Calculated properties

When CH₃NC(CH₃)NCH on the mixed aluminum/rhodium-terminated RhAl (110) surface is calculated with RPBE//rev-vdW-DF2 (remark: the same calculation in rev-vdW-DF2 missed its lab check), the ΔE_form with CH₄, NH₃ and H₂ gases as the energy reference is 6.16 eV.

When an O atom (of a hydroxyl; neighbours Ga at 1.87 Å (which has 4 O), In at 2.24 Å (6 O); H at 1.019 Å; 1.02 Å from the defect) at interstitial H (charge -1; as a hydroxyl; nearest metals Ga at 2.2 Å, Zn at 2.4 Å, In at 2.7 Å, Ga at 2.8 Å and Zn at 2.9 Å) in low-density amorphous InGaZnO₄ (5.53 g/cm³) is calculated with LAK on r2SCAN geometries (remark: such values missed their lab check; a learned potential made the glass; metals trap two of the electrons, and in HSE06 such forms are almost never as stable as charge +1; includes a lasting rearrangement of the glass), the nuclear quadrupole coupling constant C_Q of ¹⁷O is 5.80 MHz and the asymmetry parameter η of the electric field gradient tensor is 0.36.

When the gas-phase dissociation Ru(C6H6)(chd) → Ru(chd) + C6H6 (chd: 1,3-cyclohexadiene) is calculated with PBE0-D3(BJ)//ωB97X-D3(BJ) (remark: not checked against measurements), the bond cleavage energy at 0 K is 3.04 eV.

When interstitial C at the asymmetric 86° grain boundary (8 -9 1 5)/(4 -3 -1 -15) in hcp Ru (site ranked 1 of 84 from the most stable by a learned potential, 0.97 solute atoms per nm²) is calculated with PBEsol (remark: not checked against measurements), the E_seg relative to the most stable site in bulk Ru (negative if bound) is -1.70 eV.

When the gas-phase ligand exchange Ni(CH2CHCH2)Cp + AlCl3 → Ni(CH2CHCH2)Cl + AlCpCl2 is calculated with ωB97X-D3(BJ), the entropy of reaction at 298 K and 1 bar is 35.3 J/(mol K) and the zero-point energy correction to the reaction enthalpy is 0.2 kJ/mol.

We ran r2SCAN ΔSCF on r2SCAN+rVV10 geometries on a C atom (bonded to 2 H and 2 C; C-C 1.51 to 1.52 Å) of intact adsorbed BuSH on bare Ir(111) (coverage 0.98 per nm²) (remark: not checked against measurements) and found that its core-level C 1s binding-energy shift (relative to C bonded to 2 H and 2 C in gaseous BuSH, 1.52 and 1.53 Å from its heavy neighbours, after adding the adsorbate-free surface's work function) is -0.78 eV, its initial-state part of the C 1s shift (relative to C bonded to 2 H and 2 C in gaseous BuSH, 1.52 and 1.53 Å from its heavy neighbours, after adding the adsorbate-free surface's work function) is 1.46 eV and its final-state (screening) part of the C 1s shift (relative to C bonded to 2 H and 2 C in gaseous BuSH, 1.52 and 1.53 Å from its heavy neighbours, after adding the adsorbate-free surface's work function) is -2.24 eV.

We ran LDA on germanium-doped ZrO₂ in the polar Pca2_1 phase, Ge on 6.25% of cation sites (film constrained in plane to the (001) net of the polar phase, biaxially strained by +2%, own lowest-energy orientation, alloy modeled by one Zr₃₀Ge₂O₆₄ SQS) (remark: not checked against measurements) and found that its theoretical E_gap (counting any defect levels) is 3.71 eV.

We ran r2SCAN+rVV10 on a surface Ta atom (bonded to H and 5 N; 0.5 Å below the adsorbate-free surface's top heavy atom) beside reacted HBr (split into Br (on Ta) and H (on Ta)) on distorted, bare (100) slab of cubic TaN (areal coverage of 0.65 per square nanometer) (remark: the thin slab distorts; the surface is metastable, as it has a lower form; other products may be lower) and found that its Ta-H bond distance is 1.78 Å, its shortest Ta–N bond length is 2.11 Å and its longest Ta–N bond is 2.35 Å.

When the reaction SiMe2(nOct)(NMe2) → SiMe2(nOct)* + NMe2* (SiMe2(nOct)(NMe2) = (dimethylamino)dimethyl(octyl)silane) on pristine Mo(110) (A = 1.54 nm² per cell) is calculated with RPBE//r2SCAN+rVV10 (remark: not checked against measurements), the ΔE_rxn (separated reactants → adsorbed products, surface annealed) is 0.57 eV.

When the reaction GeH3Cl(g) → GeH3* + Cl* (dissociative adsorption) at the two atoms of one dimer (bare Si and bare Si) on otherwise Cl-covered Si(001)-2×1 (2.36 nm² cell) is calculated with HSE06-D3(BJ)//r2SCAN+rVV10 (remark: not checked against measurements), the reactant adsorption energy (negative if bound) is -1.03 eV and the reaction energy ΔE_r with respect to the isolated reactants is -2.94 eV.

We ran r2SCAN+rVV10 on the reaction O-H* + Hf(NMe2)4 → O-Hf(NMe2)3* + HNMe2 (Hf(NMe2)4 = tetrakis(dimethylamido)hafnium) at a full inhibitor layer of butanoic acid (bound by nPrCOOH + OH* → C4H7O2* + H2O; 3.4 per nm²) on amorphous SiO₂ with 4.1 OH per 100 Å² of surface (A = 1.45 nm² per cell) (remark: not checked against measurements; an unconfirmed saddle; one patch of a glass that a learned potential made; the slab has a lower form) and found that its transition-state level, with the zero of energy at the separated reactants is 0.33 eV and its activation energy from the adsorbed state is 1.16 eV.

When the elementary step Ti(NH₂)(HI)I₃* → Ti(NH₂)I₃* + HI* on TiN(100) with mixed N/Ti termination is calculated with harmonic transition-state theory on RPBE//rev-vdW-DF2 (remark: a pose with a barely broken bond is lower; the path may rise further; only an estimate, as no saddle converged), the log10(k_1/s⁻¹), forward step, T = 200 °C is 12.3, the log10(k_1/s⁻¹), forward step, T = 300 °C is 12.3 and the log10(k_1/s⁻¹), forward step, T = 400 °C is 12.3.

When the gas-phase reaction RhCl(PF₃)₂ + N₂H₄ → Rh(NH₂NH)(PF₃)₂ + HCl is calculated with transition-state theory with Eckart tunneling on PW6B95-D3(BJ)//ωB97X-D3(BJ) (remark: the same calculation in ωB97M-V missed its lab check on rates; overstated, as the saddle lies below the reactants; the pair may be trapped as a complex), the log10 of the bimolecular rate constant in cm³/(molecule·s) at 100 °C (high-pressure limit) is -10.0, the log10 of the bimolecular rate constant in cm³/(molecule·s) at 200 °C (high-pressure limit) is -10.7, the log10 of the bimolecular rate constant in cm³/(molecule·s) at 300 °C (high-pressure limit) is -11.5 and the log10 of the bimolecular rate constant in cm³/(molecule·s) at 400 °C (high-pressure limit) is -12.1.

We ran HSE06 (relaxed in HSE06) on H interstitial in amorphous In-Ga-Zn-O (In:Ga:Zn = 4:1:1) (averaged across sites, E_F at the CBM, relative to half the H₂ energy) (remark: a learned potential made the glass; not checked against measurements; some of its traps are shallow in r2SCAN, and may ionise in a larger cell) and found that its defect formation energy E^f[X^q] for q = -1 is 0.77 eV.

When O3 adsorbed on amorphous Al2O3 with 7.2 OH per nm² (coverage 0.90 per nm², intact) is calculated with r2SCAN+rVV10 (remark: not checked against measurements; one small patch, and a learned potential made the glass; the surface is metastable, as it has a lower form), the E_ads (negative for stable adsorption) is -0.63 eV.

When an In atom (bonded to 5 O; 4.00 Å from the defect) at an O vacancy holding one H (charge +1; as H on metal; the missing O was bonded to 3 In and 1 Zn; nearest metals Zn at 2.2 Å, In at 2.2 Å, In at 2.3 Å, In at 2.3 Å and Zn at 3.4 Å) in amorphous InZnO_x (In/Zn = 2/1) is calculated with r2SCAN (remark: not checked against measurements; a learned potential made the glass; without the cell's charged background, about 0.2 eV higher per unit of positive charge; with the core hole its sign may differ), the In 1s BE shift (initial state only) vs. mean In BE of the defect-free film is 0.33 eV and the initial-state In 1s core-level binding energy shift relative to the same atom in the defect-free structure is 0.05 eV.

When the aqueous cleavage of the Si-O bond of Si(OH)3-OH by two HF (1 M pre-complexed etchant, +3 explicit H2O, associative route) is calculated with DLPNO-CCSD(T)/CBS//B3LYP-D4 plus ωB97M-V/SMD solvation (remark: this method missed its lab check; the change with temperature is unreliable), the log10 of the Eyring rate constant per bond (s⁻¹) at 80 °C and 1 M preassociated etchant is 1.6.

We ran PBEsol + defect scattering theory on Cl incorporated on the Si sublattice (Cl_Si) in zirconium disilicide (ZrSi₂) in Cmcm, No. 63 (Si 4c site with nearest-neighbor Si at 2.60 Å) (remark: not checked against measurements) and found that its isotropic average of the dilute-limit defect resistivity per at.% is 45.7 μΩ cm per at.%.

When antifluorite dirhodium phosphide (r2SCAN lattice parameters and atomic positions) is calculated with HSE06, the Sharvin conductance per unit area through the (001) plane is 0.794 ×10¹⁵ S/m², the Sharvin conductance per unit area through the (110) plane is 0.765 ×10¹⁵ S/m² and the Sharvin conductance per unit area through the (111) plane is 0.778 ×10¹⁵ S/m².

We ran r2SCAN on r2SCAN+rVV10 geometries on a free-standing (010) slab of polar orthorhombic (Pca21) Hf₀.₅Zr₀.₅O₂ with 6 cation layers (polar axis: c, ordering: alternate Hf/Zr planes, surface substitution: O → NH, count on each face: 2 per 27 Å² cell) (remark: not checked against measurements) and found that its surface energy σ (mean of both faces, relative to the crystal and free NH3 and H2O at 0 K) is 3.10 J m-2, its E_form referenced to monoclinic P21/c bulk and free molecular NH₃ and H₂O at 0 K is 909.8 meV per cation, its energy of the parent bulk crystal relative to the bulk monoclinic (P21/c) phase is 54.6 meV per cation and its ΔE_rxn of the bare slab with NH₃, evolving H₂O, per O exchanged for NH (negative if exothermic) is 0.940 eV.

When polar Pca2₁ HfO₂ with cation-site fractions of 6.25% La and 3.12% W (unstressed, one Hf₂₉La₂WO₆₄ SQS, uniform polarization inversion, SA-type oxygen displacement across the cation planes, Pbcm structure on the path) is calculated with LDA (remark: the same calculation in r2SCAN+rVV10 missed its lab check; real films switch at far lower fields), the E_c,int from the path's maximum slope, forward direction is 18.7 MV/cm and the intrinsic coercive field for backward switching, from the steepest slope of the energy path is 18.3 MV/cm.

We ran r2SCAN+rVV10 on the anatase polymorph of TiO₂ doped substitutionally with 1 Sc (for Ti) and interstitially with 1 Li per 8 formula units (most favorable arrangement found, P1 symmetry, no external stress) (remark: not checked against measurements; functionals give different space groups) and found that its mean distance between titanium and its coordinating neighbours is 1.949 Å, its minimum bond length around Ti is 1.876 Å, its effective coordination number (ECoN) of Ti is 5.9, its largest titanium shift from the ideal position is 0.06 Å, its mean distance between scandium and its coordinating neighbours is 2.065 Å and its minimum bond length around Sc is 2.035 Å.

When the product complex of the gas-phase reaction RuCp2 + SiH(OSiH3)3 → RuHCp + Si(OSiH3)3(cyclo[CHCHCHCHCH]) (singlet; second reactant: a molecular model of a hydride; surface modeled: silica) is calculated with ωB97X-D3(BJ), the relative entropy at 298 K and 1 bar (vs. separated reactants) is -188.1 J/(mol K) and the Hirshfeld group charge Q of the atoms originating from the first reactant is 0.11 e.

When vacant O site near the boundary between non-crystalline HfO₂ and non-crystalline InGa₃Zn₂O₈ (z = 6.3 Å into a-InGa₃Zn₂O₈ (z = 0 at interface 2), bonding neighbors: 3 Ga, 1 Zn) is calculated with r2SCAN (remark: one site in one model; a metastable level in HSE06; the glass itself may hold the carrier; the same calculation in HSE06 missed its lab check), the ε(+1/0) − E_VBM, a-InGa₃Zn₂O₈ is 0.82 eV.